According to LAK on r2SCAN geometries, an O atom (of a hydroxyl; neighbours Zn at 1.96 Å (which has 4 O), Ga at 2.08 Å (5 O), Zn at 2.31 Å (5 O); H at 0.970 Å; 0.97 Å from the defect) at interstitial H (charge -1; as a hydroxyl; nearest metals Zn at 2.4 Å, Ga at 2.4 Å, Zn at 2.7 Å, In at 3.1 Å and In at 3.3 Å) in InGaZnO4 with an amorphous structure (remark: such values missed their lab check; a learned potential made the glass; metals trap two of the electrons, and in HSE06 such forms are almost never as stable as charge +1; includes a lasting rearrangement of the glass) has a quadrupole coupling C_Q of ¹⁷O of -7.14 MHz and a field-gradient asymmetry η of 0.25.